Simulation summary

## InGaZnO4 in a low-density amorphous state at 4.75 g/cm³, O atom (neighbours Ga at 1.86 Å (which has 4 O), Ga at 1.88 Å (3 O), In at 2.15 Å (5 O); 2.36 Å from the defect) at an O vacancy (charge +1; the missing O was bonded to 2 In and 1 Ga; nearest metals Ga at 1.7 Å, In at 2.3 Å, In at 2.3 Å, Ga at 3.3 Å and Zn at 3.3 Å)
LAK on r2SCAN geometries results
remark: a learned potential made the glass; this form is never the stable one in HSE06
site-projected s spin magnetisation (PAW sphere): 0.013 electrons
spin-up minus spin-down p occupancy of the atom's PAW sphere: 0.037 electrons

## amorphous-phase Ga2O3, Ga atom (neighbours O at 1.86, 1.93, 1.93 and 1.99 Å; nearest metal Ga at 2.90 Å; 1.85 Å from the defect) at an O vacancy (charge +1; the missing O was bonded to 3 Ga; nearest metals Ga at 1.8 Å, Ga at 1.8 Å, Ga at 2.8 Å, Ga at 3.1 Å and Ga at 3.6 Å)
LAK on r2SCAN geometries results
remark: a learned potential made the glass; this form is never the stable one in HSE06
site-projected s spin magnetisation (PAW sphere): 0.042 electrons
spin-up minus spin-down p occupancy of the atom's PAW sphere: 0.041 electrons
atomic d spin population ρ_d within the PAW radius: 0.011 electrons

## amorphous In-Ga oxide (In:Ga = 1:5), Ga atom (neighbours O at 1.83, 1.85 and 1.90 Å; nearest metal Ga at 3.15 Å; 1.72 Å from the defect) at an O vacancy (charge +1; the missing O was bonded to 3 Ga; nearest metals Ga at 1.7 Å, Ga at 1.8 Å, Ga at 2.3 Å, Ga at 2.7 Å and Ga at 3.4 Å)
HSE06 on r2SCAN geometries results
remark: a learned potential made the glass; the structure isn't a minimum in HSE06; this form is never the stable one in HSE06
site-projected s spin magnetisation (PAW sphere): 0.038 electrons
spin-up minus spin-down p occupancy of the atom's PAW sphere: 0.055 electrons
atomic d spin population ρ_d within the PAW radius: 0.014 electrons

## In-Ga-Zn oxide (amorphous, 1:2:1 metal atomic ratio), O atom (neighbours Zn at 1.97 Å (which has 4 O), Zn at 2.00 Å (4 O), In at 2.14 Å (4 O), In at 2.21 Å (6 O); 3.53 Å from the defect) at an O vacancy holding one H (charge 0; as H on metal; the missing O was bonded to 2 In, 1 Ga and 1 Zn; nearest metals In at 1.7 Å, Zn at 1.9 Å, Ga at 2.5 Å, In at 2.7 Å and Zn at 3.9 Å)
r²SCAN results
remark: a learned potential made the glass; this form is never the stable one in HSE06
site-projected s spin magnetisation (PAW sphere): 0.003 electrons
spin-up minus spin-down p occupancy of the atom's PAW sphere: 0.026 electrons

## In-Zn-O in the amorphous phase (In:Zn at. ratio 1:5), Zn atom (neighbours O at 1.94, 1.98 and 2.02 Å; H at 1.68 Å; nearest metal Zn at 2.97 Å; 1.68 Å from the defect) at interstitial H (charge 0; as H on metal; nearest metals Zn at 1.7 Å, Zn at 1.7 Å, In at 2.8 Å, Zn at 3.0 Å and In at 3.0 Å)
r²SCAN results
remark: a learned potential made the glass; the structure isn't a minimum in HSE06; this form is never the stable one in HSE06
site-projected s spin magnetisation (PAW sphere): -0.001 electrons
spin-up minus spin-down p occupancy of the atom's PAW sphere: 0.008 electrons
atomic d spin population ρ_d within the PAW radius: 0.024 electrons

## Ga-Zn-O in the amorphous phase (Ga:Zn at. ratio 5:1), H atom (neighbours Zn at 1.64 Å (which has 3 O); nearest O at 2.26 and 2.38 Å; H at 2.12 Å) with the most spin in its sphere at an O vacancy holding two H (charge +1; as two H on metals; the missing O was bonded to 2 Ga and 2 Zn; nearest metals Ga at 2.0 Å, Zn at 2.0 Å, Zn at 2.3 Å, Ga at 2.4 Å and Ga at 3.3 Å)
r²SCAN results
remark: a learned potential made the glass; this form is never the stable one in HSE06
site-projected s spin magnetisation (PAW sphere): 0.208 electrons

## In-Ga-Zn oxide (amorphous, 1:3:6 metal atomic ratio), Zn atom (neighbours O at 1.89, 2.06 and 2.07 Å; nearest metal Zn at 2.64 Å; 1.95 Å from the defect) with the most spin in its sphere at an O vacancy (charge +1; the missing O was bonded to 4 Zn; nearest metals Zn at 1.9 Å, Zn at 2.0 Å, Zn at 2.8 Å, Zn at 2.9 Å and Zn at 3.2 Å)
LAK on r2SCAN geometries results
remark: a learned potential made the glass; this form is never the stable one in HSE06
site-projected s spin magnetisation (PAW sphere): 0.086 electrons
spin-up minus spin-down p occupancy of the atom's PAW sphere: 0.064 electrons
atomic d spin population ρ_d within the PAW radius: 0.000 electrons

## amorphous-phase In2O3, In atom (neighbours O at 2.09, 2.14, 2.15 and 2.23 Å; nearest metal In at 3.17 Å; 1.87 Å from the defect) with the most spin in its sphere at an O vacancy (charge +1; the missing O was bonded to 3 In; nearest metals In at 1.9 Å, In at 2.0 Å, In at 2.9 Å, In at 3.6 Å and In at 3.7 Å)
LAK on r2SCAN geometries results
remark: a learned potential made the glass; it may ionize in a larger cell; this form is never the stable one in HSE06
site-projected s spin magnetisation (PAW sphere): 0.080 electrons
spin-up minus spin-down p occupancy of the atom's PAW sphere: 0.055 electrons
atomic d spin population ρ_d within the PAW radius: 0.004 electrons

## amorphous In-Ga-Zn oxide (In:Ga:Zn = 2:1:2), In atom (neighbours O at 2.09, 2.15, 2.24, 2.26, 2.37 and 2.38 Å; nearest metal Ga at 3.11 Å; 5.3 Å from the defect) at an O vacancy (charge +1; the missing O was bonded to 1 In and 2 Ga; nearest metals Ga at 1.7 Å, Ga at 1.9 Å, In at 2.6 Å, Ga at 3.1 Å and Zn at 3.4 Å)
r²SCAN results
remark: a learned potential made the glass; this form is never the stable one in HSE06
site-projected s spin magnetisation (PAW sphere): 0.002 electrons
spin-up minus spin-down p occupancy of the atom's PAW sphere: 0.001 electrons
atomic d spin population ρ_d within the PAW radius: 0.001 electrons

## Ga-Zn-O in the amorphous phase (Ga:Zn at. ratio 1:5), O atom (neighbours Zn at 1.94 Å (which has 4 O), Zn at 1.97 Å (3 O), Zn at 2.04 Å (4 O), Zn at 2.06 Å (4 O); 3.19 Å from the defect) at an O vacancy holding one H (charge 0; as H on metal; the missing O was bonded to 4 Zn; nearest metals Zn at 1.9 Å, Zn at 1.9 Å, Zn at 1.9 Å, Zn at 2.7 Å and Zn at 2.9 Å)
HSE06 on r2SCAN geometries results
remark: a learned potential made the glass; it may ionize in a larger cell; this form is never the stable one in HSE06
site-projected s spin magnetisation (PAW sphere): 0.005 electrons
spin-up minus spin-down p occupancy of the atom's PAW sphere: 0.038 electrons

## Ga-Zn-O in the amorphous phase (Ga:Zn at. ratio 1:1), Ga atom (neighbours O at 1.82, 1.82 and 1.87 Å; nearest metal Zn at 2.71 Å; 1.87 Å from the defect) at an O vacancy (charge +1; the missing O was bonded to 2 Ga and 1 Zn; nearest metals Ga at 1.9 Å, Zn at 2.2 Å, Ga at 2.9 Å, Ga at 3.0 Å and Ga at 3.6 Å)
HSE06 on r2SCAN geometries results
remark: a learned potential made the glass; this form is never the stable one in HSE06
site-projected s spin magnetisation (PAW sphere): 0.045 electrons
spin-up minus spin-down p occupancy of the atom's PAW sphere: 0.082 electrons
atomic d spin population ρ_d within the PAW radius: 0.016 electrons

## In-Ga-Zn oxide (amorphous, 2:1:3 metal atomic ratio), In atom (neighbours O at 2.11, 2.15, 2.16 and 2.22 Å; nearest metal In at 3.02 Å; 3.68 Å from the defect) with the most spin in its sphere at an O vacancy holding one H (charge 0; as H on metal; the missing O was bonded to 3 In and 1 Zn; nearest metals In at 2.0 Å, In at 2.1 Å, Zn at 2.4 Å, Zn at 3.2 Å and Zn at 3.2 Å)
LAK on r2SCAN geometries results
remark: a learned potential made the glass; it may ionize in a larger cell; this form is never the stable one in HSE06
site-projected s spin magnetisation (PAW sphere): 0.099 electrons
spin-up minus spin-down p occupancy of the atom's PAW sphere: 0.050 electrons
atomic d spin population ρ_d within the PAW radius: 0.004 electrons

## amorphous In-Zn oxide (In:Zn = 1:3), Zn atom (neighbours O at 1.92, 1.95 and 1.98 Å; H at 1.63 Å; nearest metal Zn at 2.82 Å; 1.63 Å from the defect) at an O vacancy holding two H (charge +1; as two H on metals; the missing O was bonded to 1 In and 3 Zn; nearest metals Zn at 1.9 Å, Zn at 2.1 Å, Zn at 2.2 Å, In at 2.4 Å and Zn at 3.0 Å)
HSE06 on r2SCAN geometries results
remark: a learned potential made the glass; the structure isn't a minimum in HSE06; this form is never the stable one in HSE06
site-projected s spin magnetisation (PAW sphere): 0.008 electrons
spin-up minus spin-down p occupancy of the atom's PAW sphere: 0.022 electrons
atomic d spin population ρ_d within the PAW radius: 0.017 electrons

## amorphous In-Zn oxide (In:Zn = 1:1), O atom (neighbours Zn at 1.96 Å (which has 4 O), In at 2.04 Å (5 O), In at 2.14 Å (5 O); 3.66 Å from the defect) at an O vacancy holding two H (charge +1; as two H on metals; the missing O was bonded to 2 In and 1 Zn; nearest metals Zn at 1.8 Å, In at 2.1 Å, In at 2.2 Å, In at 3.2 Å and In at 3.4 Å)
LAK on r2SCAN geometries results
remark: a learned potential made the glass; the structure isn't a minimum in HSE06; this form is never the stable one in HSE06
site-projected s spin magnetisation (PAW sphere): 0.002 electrons
spin-up minus spin-down p occupancy of the atom's PAW sphere: 0.060 electrons

## In-Ga-O in the amorphous phase (In:Ga at. ratio 1:2), O atom (neighbours Ga at 1.89 Å (which has 5 O), In at 2.07 Å (5 O), In at 2.19 Å (5 O); 2.36 Å from the defect) at an O vacancy (charge +1; the missing O was bonded to 1 In and 2 Ga; nearest metals Ga at 1.8 Å, Ga at 1.9 Å, In at 2.0 Å, Ga at 3.0 Å and Ga at 3.3 Å)
r²SCAN results
remark: a learned potential made the glass; this form is never the stable one in HSE06
site-projected s spin magnetisation (PAW sphere): 0.009 electrons
spin-up minus spin-down p occupancy of the atom's PAW sphere: 0.055 electrons

## In-Ga-Zn oxide (amorphous, 4:2:3 metal atomic ratio), In atom (neighbours O at 2.05, 2.12, 2.12, 2.15, 2.19 and 2.61 Å; nearest metal Zn at 3.12 Å; 4.78 Å from the defect) at an O vacancy (charge +1; the missing O was bonded to 2 In and 1 Zn; nearest metals In at 2.0 Å, Zn at 2.1 Å, In at 2.2 Å, Ga at 3.5 Å and In at 3.5 Å)
LAK on r2SCAN geometries results
remark: a learned potential made the glass; it may ionize in a larger cell; this form is never the stable one in HSE06
site-projected s spin magnetisation (PAW sphere): 0.003 electrons
spin-up minus spin-down p occupancy of the atom's PAW sphere: 0.001 electrons
atomic d spin population ρ_d within the PAW radius: 0.000 electrons